Simulation summary

initially clean Al(111) after adsorption of 29.0 F atoms per nm², removal of one surface atom as Al(g), 0.83 nm² cell
functional: r2SCAN+rVV10
remark: not checked against measurements; a rebuilt layer, which a real surface needn't reach; an upper bound
ΔE_rem (minimum over sites found, any ligands supplied by the surface): 6.35 eV

HCl-treated amorphous InGaZnO₄ (bare before treatment, 7.7 HCl/nm² adsorbed), removal of one surface atom as InCl3(g), 1.16 nm² cell
functional: r2SCAN+rVV10
remark: not checked against measurements; a rebuilt layer, which a real surface needn't reach; an upper bound; one patch of a glass that a learned potential made
ΔE_rem (minimum over sites found, any ligands supplied by the surface): 2.95 eV

4.4 HF/nm² adsorbed on fluorinated α-Al₂O₃(0001) with an initial bridging-F coverage of 15.3 nm⁻², removal of one surface atom as AlF3(g), 1.37 nm² cell
functional: RPBE//r2SCAN+rVV10
remark: not checked against measurements; a rebuilt layer, which a real surface needn't reach; an upper bound
ΔE_rem (minimum over sites found, any ligands supplied by the surface): 1.91 eV

Si(111), with one H on each top Si atom, after adsorbing 6.9 H per nm², removal of one surface atom as SiH4(g), 1.15 nm² cell
functional: rev-vdW-DF2//r2SCAN+rVV10
remark: not checked against measurements; a rebuilt layer, which a real surface needn't reach; an upper bound
ΔE_rem (minimum over sites found, any ligands supplied by the surface): 1.18 eV

initially bare Si0.5Ge0.5(100), with buckled dimers (p(2×2)), after adsorbing 0.8 HF per nm², removal of one surface atom as SiF(g), 1.23 nm² cell
functional: RPBE//r2SCAN+rVV10
remark: not checked against measurements; an upper bound; one random arrangement of the alloy
ΔE_rem (minimum over sites found, any ligands supplied by the surface): 4.56 eV

initially bare Cu(100), after adsorbing 7.9 Cl per nm², removal of one surface atom as CuCl(g), 1.01 nm² cell
functional: rev-vdW-DF2//r2SCAN+rVV10
remark: not checked against measurements; an upper bound
ΔE_rem (minimum over sites found, any ligands supplied by the surface): 3.42 eV

HCl-exposed a-HfO₂ (initially 6.7 OH/nm²), HCl uptake 3.3 nm⁻², removal of one surface atom as H2O(g), 1.20 nm² cell
functional: r2SCAN+rVV10
remark: not checked against measurements; a rebuilt layer, which a real surface needn't reach; an upper bound; one patch of a glass that a learned potential made
ΔE_rem (minimum over sites found, any ligands supplied by the surface): 1.04 eV

HBr-adsorbed AlN(101̄0) (surface density 6.5 HBr nm⁻², no preadsorbed species), removal of one surface atom as NH3(g), 0.93 nm² cell
functional: r2SCAN+rVV10
remark: not checked against measurements; an upper bound
ΔE_rem (minimum over sites found, any ligands supplied by the surface): 3.87 eV

HF adsorbed at 3.4 nm⁻² on fluorinated bixbyite In₂O₃(111) bearing 3.4 bridge-bonded F per nm², removal of one surface atom as InF3(g), 1.78 nm² cell
functional: rev-vdW-DF2//r2SCAN+rVV10
remark: not checked against measurements; a rebuilt layer, which a real surface needn't reach; an upper bound
ΔE_rem (minimum over sites found, any ligands supplied by the surface): 3.93 eV